Calculated properties

| Formula | Symmetry | System | Method | Remark | Smallest-magnitude principal value of the ¹⁴N hyperfine tensor [MHz] | Nitrogen-14 hyperfine interaction tensor eigenvalue with the middle absolute value [MHz] | Largest-magnitude principal component of the nitrogen-14 hyperfine interaction [MHz] | Core-polarization contribution to the ¹⁴N isotropic hyperfine coupling constant [MHz] |
|---|---|---|---|---|---|---|---|---|
| Si2N2O (disilicon dinitride oxide) | Cmc21, no. 36 | N on the O site paired with N on the O site (N_O–N_O), charge -1, spin 1/2, about Cs symmetry, nucleus: N with 2 Si at 1.62 Å, part of the defect, 4.02 Å from the atom with the most spin | HSE | this charge is never the stable one | 1.00 | 1.03 | 2.51 | -0.40 |